Task: estimate the detailed balance with unit sticking on optB88-vdW//rev-vdW-DF2 result for adsorbed Al(CH3)ClI on Al-terminated θ-CuAl2(001) (remark: the same calculation in rev-vdW-DF2 missed its lab check on binding energies).
Answer: log10 of the desorption rate constant in s⁻¹ (200 °C) -2.0, log10 of the desorption rate constant in s⁻¹ (300 °C) 1.4 and log10 of the desorption rate constant in s⁻¹ (400 °C) 3.7